Simulation summary

At the DFT (r2SCAN) level, the 193Ir Mössbauer effect in orthorhombic Cr2RhIr intermetallic (Cmmm, no. 65) shows a Mössbauer quadrupole splitting of iridium of -1.29 mm/s, a main component V_zz of the EFG tensor at Ir of -7.74 ×10²¹ V/m² and an electric field gradient asymmetry η at the iridium nucleus of 0.72.
At the r2SCAN + SOC level, orthorhombic barium bismuth indium selenide Ba2BiInSe5 (Cmc21, no. 36) shows a 600 K conductivity-to-relaxation-time ratio (undoped) of 1.4e-05 ×10¹⁸ per Ω m s.
At the r2SCAN + SOC level, MoNi5Pt6 (Immm) shows a μ_orb of Mo (spins ∥ c) of -0.008 μB.
According to DFT (r2SCAN), orthorhombic Sc2CoPtGa4 intermetallic (Amm2, no. 38) has a main component V_zz of the EFG tensor at Pt of 14.3 ×10²¹ V/m² and an electric field gradient asymmetry η at the platinum nucleus of 0.15.
According to DFT (r2SCAN), hexagonal BaIr2In9 intermetallic (P6/mmm, no. 191) has a main component V_zz of the EFG tensor at Ir of -1.00 ×10²¹ V/m² and an electric field gradient asymmetry η at the iridium nucleus of 0.00.
According to r2SCAN + SOC, LiMgPdSn-type TiFeCoSn has a magnetic anisotropy energy density of -0.44 MJ/m³ and a magneto-crystalline anisotropy energy E_MCA of -0.076 meV per magnetic atom.
According to r2SCAN + SOC, rhombohedral FeCu4 intermetallic (R-3m, no. 166) has a magnetic anisotropy energy density of 0.27 MJ/m³ and a magneto-crystalline anisotropy energy E_MCA of 0.096 meV per magnetic atom.
At the GW (G0W0@r2SCAN) level, monoclinic AgSc(SeO4)2 (C2/m, no. 12) shows a theoretical smallest valence-to-conduction band separation at the same k-point of 5.62 eV, a theoretical SOC-corrected band gap of 5.30 eV and a theoretical SOC-corrected minimum direct gap of 5.56 eV.
At the r2SCAN + SOC level, triclinic La3(BO3)S3 (P-1, no. 2) shows an equilibrium electron-hole pair density of the undoped crystal at 900 K of 6e+14 cm^-3.
At the DFT (r2SCAN) level, Rb2TlNp2O7 (C2) shows an E_coh per atom of 5.31 eV per atom and a density ρ of 7.52 g cm⁻³.
At the r2SCAN + SOC level, monoclinic KVP2S7 (C2, no. 5) shows a magnetic anisotropy energy density of 0.0071 MJ/m³ and a magneto-crystalline anisotropy energy E_MCA of 0.012 meV per magnetic atom.
At the DFT (r2SCAN) level, orthorhombic La5PdAu2 intermetallic (Pbam, no. 55) shows an Au quadrupolar coupling magnitude of 385 MHz and a highest nuclear quadrupole resonance frequency of gold of 202 MHz.
According to r2SCAN + SOC, La12Co6Al (Im-3) has a magnetic anisotropy energy density of 0.078 MJ/m³ and a magneto-crystalline anisotropy energy E_MCA of 0.043 meV per magnetic atom.
According to r2SCAN + SOC, tetragonal calcium chromium nickel phosphide CaCrNiP2 (I-4m2, no. 119) has a magnetic anisotropy energy density of 0.33 MJ/m³, a magneto-crystalline anisotropy energy E_MCA of 0.17 meV per magnetic atom, an anisotropy field B_a of 3.0 T, a magnetic hardness parameter of 2.30 and a theoretical (BH)_max of 16 kJ/m³.
At the DFT (r2SCAN) level, tetragonal YFe2GeP (I4mm, no. 107) shows a universal anisotropy index (5G_V/G_R + K_V/K_R − 6) of 0.19.
At the DFT (r2SCAN) level, orthorhombic RuBrCl2 (Ama2, no. 40) shows a Curie–Weiss temperature of 26 K.
At the DFT (r2SCAN) level, orthorhombic La3Ir intermetallic (Pnma, no. 62) shows a main component V_zz of the EFG tensor at Ir of 26.6 ×10²¹ V/m², an electric field gradient asymmetry η at the iridium nucleus of 0.10, an Ir quadrupolar coupling magnitude of 525 MHz and a highest nuclear quadrupole resonance frequency of iridium of 263 MHz.
At the r2SCAN+rVV10 level, Au(001) bonded to C-ended tungsten carbide-type WC(0001) (remark: the work of adhesion missed its lab check) shows an equilibrium wetting angle θ_eq of 0 °.
At the DFT (r2SCAN) level, the 197Au Mössbauer effect in orthorhombic Mg4AuBi intermetallic (Pmc21, no. 26) shows a Mössbauer quadrupole splitting of gold of -1.70 mm/s, a main component V_zz of the EFG tensor at Au of -15.1 ×10²¹ V/m² and an electric field gradient asymmetry η at the gold nucleus of 0.62.
According to r2SCAN shifted to the HSE06 gap, hexagonal cesium sodium osmium oxide Cs3NaOs2O9 (P63/mmc, no. 194) has a coefficient of direct absorption for 589 nm light of 5.8 per μm.
According to r2SCAN + SOC, Pb2Mn2O5 (Pnma) has a magnetic anisotropy energy density of 0.29 MJ/m³.
At the DFT (r2SCAN) level, tetragonal VCrPd4 intermetallic (P4/mmm, no. 123) shows a distance to the convex hull of 17 meV atom⁻¹.
According to DFT (r2SCAN), a neutral vacant In site (VIn) in chalcopyrite copper indium sulfide (I-42d, no. 122) (at the In-rich extreme) (remark: ends as Cu on In's site beside a vacancy of Cu) has a formation enthalpy of 2.4 eV.
According to hybrid DFT (HSE06), an As dopant on a N site (AsN) in gallium nitride (remark: further charges may be stable) has a ZPL position for electron capture by a center of charge +1 of 2.70 eV, a lattice reorganization energy λ (e⁻ capture, initial q = +1) of 0.53 eV, an average phonon energy for electron capture in charge state +1 of 59 meV, a luminescence peak if a centre of charge +1 captures an electron radiatively of 2.17 eV and a PL band width W(300 K) for electron capture by the +1 state of 0.46 eV.